Computed values

| formula | case | functional | remark | electric quadrupole coupling constant C_Q of the O-17 nucleus [MHz] | EFG tensor asymmetry |
|---|---|---|---|---|---|
| non-crystalline InGaZnO4 formed by cooling at 3 kelvin per picosecond | O atom (neighbours Ga at 1.88 Å (which has 4 O), Ga at 1.88 Å (5 O), In at 2.07 Å (5 O); 3.93 Å from the defect) at an O vacancy (charge 0; the missing O was bonded to 2 In, 1 Ga and 1 Zn; nearest metals Zn at 1.5 Å, In at 1.9 Å, Ga at 2.1 Å, In at 3.0 Å and Ga at 3.6 Å) | r²SCAN | such values missed their lab check; a learned potential made the glass; includes a lasting rearrangement of the glass | 5.45 | 0.29 |